Computed values

Compound; Space group; System; Method; Remark; Result
Sr2ZrRuO6; P4/mbm; -; MACE-MPA-0 (machine-learned potential); -; mean atomic volume 13.5 Å³ per atom
Li2ZnO2; P-3m1; -; CHGNet 0.3.0 (machine-learned potential); -; mean atomic volume 9.0 Å³ per atom
TiSiC2; P3m1; uniaxially strained by -0.5% along [0001]; DFT-PBEsol; -; lowest zone-center optical phonon frequency (negative if imaginary) 202.1 cm⁻¹
YSc2Al2N5; R3m; -; PET-MAD-S 1.6+D3(BJ) (machine-learned potential); without LO-TO splitting; highest Γ-point phonon frequency 735 cm⁻¹